Simulation summary

formula; case; functional; remark; result
hydroxylated h-La₂O₃(0001) with 10.0 OH nm⁻²; reaction Ru(dmbd)(CO)3 → Ru(dmbd)(CO)2* + CO (Ru(dmbd)(CO)3 = tricarbonyl(2,3-dimethylbutadiene)ruthenium), 1.20 nm² cell; rev-vdW-DF2//r²SCAN+rVV10; "r2SCAN+rVV10 missed its lab check on barriers; a lower path may exist; the slab has a lower form; the surface has many forms, and lower ones may exist"; "activation barrier (from the adsorbed state) 1.40 eV; transition-state energy (relative to the separated reactants) 0.76 eV"
amorphous SiO2 with 4.1 OH per nm²; "reaction O-H* + RuO4 → O-RuO3(OH)* at a full inhibitor layer of (dimethylamino)dimethyl(octyl)silane (bound by SiMe2(nOct)(NMe2) + H* → SiC10H23* + C2H7N; 2.8 per nm²), 1.45 nm² cell, gas at 10 Pa"; transition-state theory on rev-vdW-DF2//r²SCAN+rVV10; "not checked against measurements; an unconfirmed saddle; one patch of a glass that a learned potential made; the slab has a lower form; with estimated vibrations"; log10 of the rate constant of the reaction from the adsorbed state in s⁻¹ (250 °C) -6.4
bare Cu(111) surface; "reaction [C4H9S]* + AlH3(NMe3) → [C4H9S]AlH3* + NMe3 (AlH3(NMe3) = trihydrido(trimethylamine)aluminium) at a full inhibitor layer of butanethiol (bound by BuSH → C4H9S* + ½ H2; 6.1 per nm²), 1.48 nm² cell, gas at 10 Pa"; transition-state theory on rev-vdW-DF2//r²SCAN+rVV10; "not checked against measurements; a higher saddle may lie on the way; with estimated vibrations"; log10 of the rate constant of the reaction from the adsorbed state in s⁻¹ (250 °C) -12.3
bare Ru(0001) surface; "dimethylbis(methylcyclopentadienyl)hafnium adsorbed on a full inhibitor layer of butanethiol (bound by BuSH → C4H9S* + ½ H2; 5.7 per nm²), 1.57 nm² cell, gas at 10 Pa"; transition-state theory on rev-vdW-DF2//r²SCAN+rVV10; "not checked against measurements; with estimated vibrations"; log10 of the equilibrium fractional coverage by the intact molecule, ignoring reactions (250 °C) -10.4
amorphous TiO2 with 4.1 OH per nm², carrying the product of O-H* + Ru(acac)3 → O-Ru(acac)2* + Hacac; reaction Ru(acac)2* + H2 → RuH(acac)* + Hacac, 1.46 nm² cell, gas at 10 Pa; transition-state theory on optB88-vdW//r²SCAN+rVV10; "not checked against measurements; one patch of a glass that a learned potential made; the precursor's own reaction is doubtful; the saddle covers only part of the step"; "Arrhenius activation energy of the reaction from the adsorbed state (250 °C) 1.50 eV; log10 of the rate constant of the reaction from the adsorbed state in s⁻¹ (250 °C) -2.1; log10 of the reverse rate constant in s⁻¹ (250 °C) 9.3; log10 of the reaction probability per collision (250 °C) -15.8"
aminated monoclinic HfO2(001), with 3.8 bridging NH2 and 3.8 bridging OH per nm²; "reaction O-H* + HfCl4 → O-HfCl3* + HCl at a full inhibitor layer of butanethiol (bound by BuSH + NH2* → C4H9S* + NH3; 3.8 per nm²), less one molecule per cell,, 1.06 nm² cell, gas at 10 Pa"; transition-state theory on r²SCAN+rVV10; "not checked against measurements; no saddle was found; the products lie above the transition state; the slab has a lower form; with estimated vibrations"; "log10 of the net rate per site in s⁻¹, ignoring competing reactions (150 °C) -6.0; log10 of the net rate per site in s⁻¹, ignoring competing reactions (250 °C) -1.6; log10 of the net rate per site in s⁻¹, ignoring competing reactions (350 °C) 1.3"
W(110) surface covered by half a monolayer of oxygen on triply coordinated sites in a (2×1) pattern; "reaction Ru(EtCp)2 → C14H17Ru* + H* (by C-H scission, on the surface's metal atoms; Ru(EtCp)2 = bis(ethylcyclopentadienyl)ruthenium) at a full inhibitor layer of aniline (bound by aniline → C6H6N* + ½ H2; 3.5 per nm²), 1.70 nm² cell, gas at 10 Pa"; transition-state theory on optB88-vdW//r²SCAN+rVV10; "not checked against measurements; an unconfirmed saddle; assumes that the H is carried off; the inhibitors move aside, over an unknown barrier; with estimated vibrations"; "log10 of the net rate per site in s⁻¹, ignoring competing reactions (150 °C) -22.2; log10 of the net rate per site in s⁻¹, ignoring competing reactions (250 °C) -18.1; log10 of the net rate per site in s⁻¹, ignoring competing reactions (350 °C) -15.4"
H-terminated 4H-SiC(0001) (one H per surface Si atom); reaction Si-H* + HfCp(NMe2)3 → Si-NMe2* + HfH(C5H5)(NMe2)2 (HfCp(NMe2)3 = (cyclopentadienyl)tris(dimethylamido)hafnium), 0.98 nm² cell, gas at 10 Pa; transition-state theory on rev-vdW-DF2//r²SCAN+rVV10; "this method missed its lab check on sticking probabilities; on the hexagonally stacked one of this polytype's two terraces; with estimated vibrations"; "log10 of the net rate per site in s⁻¹, ignoring competing reactions (150 °C) -32.6; log10 of the net rate per site in s⁻¹, ignoring competing reactions (250 °C) -27.2; log10 of the net rate per site in s⁻¹, ignoring competing reactions (350 °C) -23.5; log10 of the net rate per site in s⁻¹, ignoring competing reactions (450 °C) -20.8"
amorphous Al₂O₃ surface with 7.2 F atoms per nm²; "reaction [C6H7N]* + HfCl4 → [C6H7N]·HfCl4 at a full inhibitor layer of aniline (bound by aniline → aniline*; 0.9 per nm²), 1.11 nm² cell, gas at 10 Pa"; transition-state theory on r²SCAN+rVV10; "not checked against measurements; no saddle was found; one patch of a glass that a learned potential made; the products lie above the transition state; the slab has a lower form; with estimated vibrations"; "log10 of the net rate per site in s⁻¹, ignoring competing reactions (150 °C) -10.1; log10 of the net rate per site in s⁻¹, ignoring competing reactions (250 °C) -5.2; log10 of the net rate per site in s⁻¹, ignoring competing reactions (350 °C) -3.4"
amorphous MoO3 with 4.1 OH per nm² (a model of molybdenum's native oxide); "reaction O-H* + Hf(NMe2)4 → O-Hf(NMe2)3* + HNMe2 (Hf(NMe2)4 = tetrakis(dimethylamido)hafnium) at a full inhibitor layer of 3-hexyne (bound by hexyne + H* → C6H11*; 2.7 per nm²), less one molecule per cell,, 1.46 nm² cell, gas at 10 Pa"; transition-state theory on HSE06-D3(BJ)//r²SCAN+rVV10; "not checked against measurements; a surface atom is drawn up, over an unknown barrier; from a constrained structure, not a true saddle; one patch of a glass that a learned potential made; with estimated vibrations"; "log10 of the net rate per site in s⁻¹, ignoring competing reactions (150 °C) 4.1; log10 of the net rate per site in s⁻¹, ignoring competing reactions (250 °C) 4.1; log10 of the net rate per site in s⁻¹, ignoring competing reactions (350 °C) 3.7"
β-Si₃N₄(0001) surface with 6.0 Cl atoms and 6.0 NH groups per nm²; reaction N-H* + HfCl4 → N-HfCl3* + HCl, 1.50 nm² cell; rev-vdW-DF2//r²SCAN+rVV10; "r2SCAN+rVV10 missed its lab check on barriers; a lower path may exist"; "activation barrier (from the adsorbed state) 3.60 eV; transition-state energy (relative to the separated reactants) 3.31 eV"
clean (100) surface of TiN; "reaction Ru(acac)2(CO)2 → C12H13O6Ru* + H* (by C-H scission, with the H going to the surface's N; Ru(acac)2(CO)2 = bis(acetylacetonato)dicarbonylruthenium) at a full inhibitor layer of aniline (bound by aniline → C6H6N* + ½ H2; 4.5 per nm²), 1.78 nm² cell"; rev-vdW-DF2//r²SCAN+rVV10; "not checked against measurements; from a constrained structure, not a true saddle"; "transition-state energy (relative to the separated reactants) 3.88 eV; activation barrier (from the adsorbed state) 4.41 eV; shift of the transition-state energy by the inhibitor (inhibited less uninhibited surface, each at its best site) 5.42 eV"
amorphous Ta₂O₅ with 4.7 OH per nm² after the reaction O-H* + MoO₂(acac)2 → O-MoO₂(acac)* + Hacac; reaction MoO2(acac)* + H2 → MoHO2* + Hacac, 1.27 nm² cell, gas at 10 Pa; transition-state theory on r²SCAN+rVV10; "not checked against measurements; one patch of a glass that a learned potential made; the precursor's own reaction is doubtful; the reference surface relaxed to a lower form; the slab has a lower form"; "log10 of the net rate per site in s⁻¹, ignoring competing reactions (150 °C) -13.1; log10 of the net rate per site in s⁻¹, ignoring competing reactions (250 °C) -9.9; log10 of the net rate per site in s⁻¹, ignoring competing reactions (350 °C) -7.8; log10 of the net rate per site in s⁻¹, ignoring competing reactions (450 °C) -6.3"
AlN(0001), with NH2 on three in four of the top Al atoms and NH3 on the rest, carrying the product of N-H* + Ru(EtCp)(dmpd) → N-Ru(EtCp)* + Hdmpd; reaction Ru(EtCp)* + H2 → RuH* + EtCpH, 1.00 nm² cell, gas at 10 Pa; transition-state theory on HSE06-D3(BJ)//r²SCAN+rVV10; "not checked against measurements; a lower path may exist; a structure isn't fully relaxed; the polar slab has an unscreened field; the precursor's own reaction is doubtful; the saddle covers only part of the step; the saddle may be that of another motion"; "Arrhenius activation energy of the reaction from the adsorbed state (250 °C) 2.10 eV; log10 of the rate constant of the reaction from the adsorbed state in s⁻¹ (250 °C) -8.4; log10 of the reverse rate constant in s⁻¹ (250 °C) 5.6; log10 of the forward rate per site in s⁻¹, ignoring the reverse reaction (250 °C) -14.7"
bare Co(0001); "tetrakis(dimethylamido)hafnium adsorbed on a full inhibitor layer of butylphosphonic acid (bound by BuPO3H2 → PC4H10O3* + ½ H2; 5.4 per nm²), 1.47 nm² cell"; rev-vdW-DF2//r²SCAN+rVV10; not checked against measurements; molecular adsorption energy (negative if bound) -0.51 eV
hydroxylated rutile SnO₂(110) (4.7 terminal and 4.7 bridging OH per nm²); tetrakis(dimethylamido)hafnium adsorbed, 1.29 nm² cell; transition-state theory on optB88-vdW//r²SCAN+rVV10; "not checked against measurements; a lower, reacted state exists; an electron probably moves on adsorption; sensitive to the slab's thickness"; "Arrhenius activation energy of molecular desorption (250 °C) 1.56 eV; log10 of the rate constant of molecular desorption in s⁻¹ (150 °C) 2.2; log10 of the rate constant of molecular desorption in s⁻¹ (250 °C) 5.8; log10 of the rate constant of molecular desorption in s⁻¹ (350 °C) 8.2; log10 of the rate constant of molecular desorption in s⁻¹ (450 °C) 9.9"
OH-terminated wurtzite ZnO(0001) with a bridging hydroxyl density of 5.6 nm⁻²; (cyclopentadienyl)tris(dimethylamido)hafnium adsorbed, 1.08 nm² cell; transition-state theory on rev-vdW-DF2//r²SCAN+rVV10; "not checked against measurements; a lower, reacted state exists; includes a rearrangement of the surface; the adsorbed molecule has a nearly broken bond; the polar slab has an unscreened field"; "Arrhenius activation energy of molecular desorption (250 °C) 1.75 eV; log10 of the rate constant of molecular desorption in s⁻¹ (150 °C) 2.1; log10 of the rate constant of molecular desorption in s⁻¹ (250 °C) 6.1; log10 of the rate constant of molecular desorption in s⁻¹ (350 °C) 8.7; log10 of the rate constant of molecular desorption in s⁻¹ (450 °C) 10.7"
pristine cubic TaN(100), distorted; "reaction MoO2(acac)2 → C10H13MoO6* + H* (by C-H scission, with the H going to the surface's N; MoO2(acac)2 = bis(acetylacetonato)dioxomolybdenum), 1.54 nm² cell"; optB88-vdW//r²SCAN+rVV10; "r2SCAN+rVV10 missed its lab check on barriers; a structure isn't fully relaxed; crowded by its periodic images; its electronic state is in doubt; other bonds change too; the adsorbed molecule has a nearly broken bond; the ideal slab's distortion is peculiar to this cell"; activation barrier (from the adsorbed state) 1.10 eV
bare Mo(110) surface; "tricarbonyl(trimethylenemethane)ruthenium adsorbed on a full inhibitor layer of acetic acid (bound by AcOH → C2H3O* + O* + ½ H2; 3.9 per nm²), less one molecule per cell,, 1.54 nm² cell, gas at 10 Pa"; transition-state theory on optB88-vdW//r²SCAN+rVV10; "not checked against measurements; it binds more strongly between the inhibitors; rates may be too high at low temperature; with estimated vibrations"; log10 of the equilibrium fractional coverage by the intact molecule, ignoring reactions (250 °C) -9.2
bare Rh(111) surface; "reaction MoO2Cl2 → MoO2Cl* + Cl* at a full inhibitor layer of (dimethylamino)trimethylsilane (bound by SiMe3(NMe2) → SiC5H14N* + ½ H2; 2.0 per nm²), 0.99 nm² cell, gas at 10 Pa"; transition-state theory on optB88-vdW//r²SCAN+rVV10; "not checked against measurements; its electronic state is in doubt; r2SCAN+rVV10's magnetism here may be an artefact; with estimated vibrations"; "Arrhenius activation energy of the reaction from the adsorbed state (400 °C) 1.01 eV; log10 of the rate constant of the reaction from the adsorbed state in s⁻¹ (400 °C) 5.7; log10 of the reverse rate constant in s⁻¹ (400 °C) 1.8; log10 of the forward rate per site in s⁻¹, ignoring the reverse reaction (400 °C) 4.0"
Si₀.₅Ge₀.₅(100)(2×1) at 1 ML H coverage (one H on each dimer atom); reaction Ge-H* + HfCp(NMe2)3 → Ge-Hf(C5H5)(NMe2)2* + HNMe2 (HfCp(NMe2)3 = (cyclopentadienyl)tris(dimethylamido)hafnium), 1.22 nm² cell, gas at 10 Pa; transition-state theory on optB88-vdW//r²SCAN+rVV10; "r2SCAN+rVV10 missed its lab check on sticking probabilities; one random arrangement of the alloy"; "Arrhenius activation energy of the reaction from the adsorbed state (250 °C) 0.28 eV; log10 of the rate constant of the reaction from the adsorbed state in s⁻¹ (250 °C) 9.9; log10 of the reverse rate constant in s⁻¹ (250 °C) 11.3; log10 of the reaction probability per collision (250 °C) -1.7"
amorphous InGaZnO4 with 6.9 OH per nm²; "reaction O-H* + Ru(tmm)(CO)3 → O-Ru(CO)3(tmm·H)* (Ru(tmm)(CO)3 = tricarbonyl(trimethylenemethane)ruthenium) at a full inhibitor layer of aniline (bound by aniline + OH* → C6H6N* + H2O; 4.3 per nm²), 1.16 nm² cell, gas at 10 Pa"; transition-state theory on optB88-vdW//r²SCAN+rVV10; "not checked against measurements; from a constrained structure, not a true saddle; one patch of a glass that a learned potential made; the final products' energy is unknown; the slab has a lower form; with estimated vibrations"; "log10 of the net rate per site in s⁻¹, ignoring competing reactions (150 °C) -35.3; log10 of the net rate per site in s⁻¹, ignoring competing reactions (250 °C) -28.7; log10 of the net rate per site in s⁻¹, ignoring competing reactions (350 °C) -24.2"
bare Ge(100), with buckled dimers (p(2×2)); Si3H8 adsorbed, 1.28 nm² cell, gas at 10 Pa; transition-state theory on rev-vdW-DF2//r²SCAN+rVV10; this method missed its lab check on desorption; log10 of the equilibrium fractional coverage by the intact molecule, ignoring reactions (250 °C) -8.9
NH₂/H-terminated Si(100)-(2×1) (one of each per dimer, all NH₂ on the same side of the dimer row); reaction N-H* + MoOCl4 → N-MoOCl3* + HCl, 1.18 nm² cell; r²SCAN+rVV10; -; length of the new Mo-N bond in the product 1.93 Å
clean (100) surface of TiC; "bis(ethylcyclopentadienyl)ruthenium adsorbed on a full inhibitor layer of butanethiol (bound by BuSH → C4H9S* + H*; 2.5 per nm²), less one molecule per cell,, 1.21 nm² cell, gas at 10 Pa"; transition-state theory on r²SCAN+rVV10; "not checked against measurements; with estimated vibrations"; log10 of the equilibrium fractional coverage by the intact molecule, ignoring reactions (250 °C) -3.4